DFT results

DFT (r2SCAN) run on CrCo₁₄Ni (P4/mmm) finished: states at the Fermi level per eV per atom of its element (Cr 3d) = 0.64, states at the Fermi level per eV per atom of its element (Co 3d) = 0.61, states at the Fermi level per eV per atom of its element (Ni 3d) = 0.60
r2SCAN+rVV10 run on ZrSb (P63/mmc) finished: states at the Fermi level per eV per atom of its element (Zr 4d) = 1.17, states at the Fermi level per eV per atom of its element (Sb 5s) = 0.003, states at the Fermi level per eV per atom of its element (Sb 5p) = 0.055